Simulation summary

tetragonal AuCu<sub>3</sub> [No. 139], neutral V<sub>Cu</sub> center (site 1 of 2), cell size N<sub>atoms</sub> = 32 | r2SCAN | mean outward NN displacement Δr around the defect -0.020 Å | maximum host-atom displacement 0.073 Å
BeCdGe2As4 [I-4], neutral Li interstitial, 32-atom cell, from the pure elements | PBEsol | E<sub>form</sub> -0.21 eV
orthorhombic Rh<sub>2</sub>Ge (100) [No. 62], t<sub>film</sub> = 5.4 Å | PBEsol | electron work function 4.77 eV
tetragonal CeCuOTe (100) [No. 129], t<sub>film</sub> = 6.0 Å | PBEsol | spin polarisation near the Fermi level 95.81 % | maximum spin magnetic moment on a single atom 0.813 μB
rhombohedral RbZn<sub>2</sub>BO<sub>3</sub>Br<sub>2</sub> [No. 155], neutral V<sub>B</sub> center, 36-atom supercell, elemental reference states | PET-OMat-S (machine-learned potential) | E<sub>form</sub> 10.85 eV
WSe<sub>2</sub>, Sc<sub>W</sub> center in a sheet, dopant: Sc, 8.33% | PBEsol | electron work function 5.13 eV
Ti3Ag [P4/nmm], (100) surface, 4.3 Å film | EAM (force field) (remark: doubtful: the cell's symmetry or starting geometry may have kept it from a lower structure) | specific surface energy 1.43 J/m2
MnCo<sub>2</sub>Al, (110)-oriented slab, about 10 Å thick, with zinc in place of the outermost aluminum | r2SCAN | DOS within ~0.2 eV of E<sub>F</sub> 0.687 states/eV per atom | spin polarisation near the Fermi level -23.57 % | maximum spin magnetic moment on a single atom 3.456 μB
La₈RuIrPt₂ [P2/m, #10], neutral vacant La site (next to 1 Ir and 2 Pt), 24-atom host supercell, chemical potentials taken from the elemental phases | r2SCAN | E<sub>form</sub> 2.41 eV
cubic Fr<sub>2</sub>NaTlF<sub>6</sub> [No. 225], neutral V<sub>Fr</sub> center, cell size N<sub>atoms</sub> = 40 | r²SCAN+D4 | M<sub>tot</sub> per cell 1 μB
ordered W<sub>0.5</sub>Mo<sub>0.5</sub>S<sub>1.5</sub>Se<sub>0.5</sub>, nanosheet | HSE06 (remark: doubtful) | ionization potential (IP) 5.85 eV
tetragonal Na<sub>2</sub>TlPO<sub>4</sub> [No. 121], N<sub>O</sub> center, 1 of 16 replaced | vdW-DF-cx | M<sub>tot</sub> per cell 1 μB | maximum spin magnetic moment on a single atom 0.507 μB
rhombohedral BaMg<sub>2</sub>As<sub>2</sub>O<sub>8</sub> [No. 148], Sn<sub>As</sub> center, 1 of 8 replaced | PBEsol | M<sub>tot</sub> per cell 1 μB | maximum spin magnetic moment on a single atom 0.535 μB
hexagonal Cs<sub>3</sub>PoSe [No. 174], As<sub>Po</sub> center (site 2 of 2), 1 of 6 replaced | LDA (remark: doubtful: it includes the strain energy of another functional's geometry) | substitution energy 2.45 eV
trigonal BaIrSbO<sub>6</sub> (11-20) [No. 149], t<sub>film</sub> = 10.6 Å | GAM | maximum spin magnetic moment on a single atom 0.680 μB
tetragonal Sc<sub>2</sub>Pt<sub>4</sub>ZnSi<sub>3</sub> [No. 115] | r²SCAN+SOC | DOS within ~0.4 eV of E<sub>F</sub> 0.512 states/eV per atom
CdZn5S5Se [Cm], neutral S vacancy (site 5 of 5), 36-atom cell, from the pure elements | WC (remark: doubtful: it includes the strain energy of another functional's geometry) | E<sub>form</sub> 3.72 eV
tetragonal NaTaN<sub>2</sub> [No. 122] | LDA | mean high-frequency relative permittivity 5.709 | directionally averaged long-wavelength refractive index 2.389 | Δn (n<sub>e</sub> − n<sub>o</sub>) 0.192
monoclinic Ag<sub>3</sub>In [No. 12] | HSE06 | DOS within ~0.4 eV of E<sub>F</sub> 0.263 states/eV per atom
hexagonal Cu<sub>11</sub>Al [No. 189], Pd<sub>Cu</sub> center (site 4 of 4), 1 of 33 replaced | r2SCAN | a-axis lattice constant 4.418 Å | c 8.353 Å | mean dopant-site bond length (CN = 12) 2.583 Å | relative change in volume per atom 1.004 %
tetragonal HfRhPtAl [No. 119], Ta<sub>Hf</sub> center, 1 of 8 replaced | r²SCAN+SOC | DOS within ~0.4 eV of E<sub>F</sub> 0.416 states/eV per atom
triclinic ordered Mg<sub>0.25</sub>Hg<sub>0.25</sub>Zn<sub>0.5</sub>Te<sub>0.5</sub>Se<sub>0.5</sub> [No. 1] | LDA | harmonic average of the effective mass of holes over crystal directions 0.176 m_e | excess enthalpy over a mechanical mixture of I-4 MgHgZn<sub>2</sub>Te<sub>4</sub> and I-4 MgHgZn<sub>2</sub>Se<sub>4</sub> 8.984 meV atom⁻¹
cubic Pd<sub>3</sub>Te<sub>4</sub> [No. 227] | LDA | ΔH<sub>f</sub> -0.33 eV/atom
Ta3Nb5C6Si2 [P3m1] | WC (remark: doubtful) | DOS within ~0.4 eV of E<sub>F</sub> 0.393 states/eV per atom
Pt2CuAl [P4/mmm], Ni substituting for Al, 1 in 8 | r2SCAN | substitution energy 2.50 eV
orthorhombic Mn<sub>5</sub>Fe<sub>2</sub>Ni<sub>3</sub> (110) [No. 65], t<sub>film</sub> = 4.6 Å | r2SCAN (remark: doubtful: this method may have relaxed the cell to another structure than the given one) | magnetic moment 2.76 μB/atom
rhombohedral InCrO<sub>3</sub> (10-11) [No. 148], t<sub>film</sub> = 8.6 Å | PBEsol | magnetic moment 0.40 μB/atom
hexagonal Ta<sub>3</sub>ZnC<sub>2</sub> [No. 194], Zr<sub>Ta</sub> center (6-fold site), 1 of 24 replaced | r2SCAN | DOS within ~0.4 eV of E<sub>F</sub> 0.365 states/eV per atom
KMnO4 [Pnma], (001) surface, 3.7 Å film | PBEsol | calculated band gap E<sub>g</sub> 2.23 eV
orthorhombic ZrInSn [No. 63], neutral V<sub>Zr</sub> center, cell size N<sub>atoms</sub> = 36 | HSE12s | DOS within ~0.4 eV of E<sub>F</sub> 0.401 states/eV per atom
NiAs-type CoSb [No. 194], Ga<sub>Sb</sub> center, 1 of 16 replaced | r2SCAN | a-axis lattice constant 3.832 Å | c 5.146 Å | mean dopant-site bond length (CN = 6) 2.532 Å | relative change in volume per atom -1.006 %
orthorhombic YTaN<sub>2</sub>O (110) [No. 26], t<sub>film</sub> = 12.5 Å | r2SCAN | electron affinity 3.25 eV